Computed values

| Formula | Symmetry | Functional | Electric field gradient Vzz at N [×10²¹ V/m²] | EFG asymmetry parameter η at the N site | Magnitude of e²qQ/h at the N site [MHz] | Highest N NQR frequency [MHz] |
|---|---|---|---|---|---|---|
| CrMgON | No. 123 | r2SCAN | 3.15 | 0.00 | 1.56 | 1.17 |